Calculated properties

compound  space group  functional  result
C14H22CoN4O10  P-1  r2SCAN+rVV10  magnetisation 0.079 T
Ir12Rh3Ni  P4/mmm  r²SCAN  magnetisation 0.11 T; spin polarisation at Fermi level 2 %
CoRb3O3  P63/m  r2SCAN+U  magnetisation 0.29 T
Fe4HfP2  P42/mnm  r²SCAN  magnetisation 1.21 T; spin polarisation at Fermi level -44 %
V4Mn2Al3C3  C2/c  r²SCAN  magnetisation 0.42 T; spin polarisation at Fermi level -29 %
GaCu6O8  Fm-3m  r²SCAN  magnetisation 0.064 T; spin polarisation at Fermi level -85 %
IrNiFeMo  I-4m2  r²SCAN  magnetisation 0.60 T; spin polarisation at Fermi level -3 %
Fe10OF19  P1  r2SCAN+U  magnetisation 0.032 T
Fe3V3C  Fd-3m  r²SCAN  magnetisation 0.67 T; spin polarisation at Fermi level 6 %
PuCs2O2F4  C2/m  r²SCAN  magnetisation 0.13 T
Ni2Co  Pm  r²SCAN  magnetisation 1.23 T; spin polarisation at Fermi level -76 %
NiCeF6  Fm-3m  r2SCAN+U  magnetisation 0.16 T
Ni4AgIn  F-43m  r²SCAN  magnetisation 0.24 T; spin polarisation at Fermi level -46 %
Cs2LaF6  P-62m  r²SCAN  magnetisation 0.065 T; spin polarisation at Fermi level -100 %
Fe2Sb3As  Pm  r²SCAN  magnetisation 0.089 T; spin polarisation at Fermi level 19 %
Ir3GdB2  P6/mmm  r²SCAN  magnetisation 1.06 T; spin polarisation at Fermi level 11 %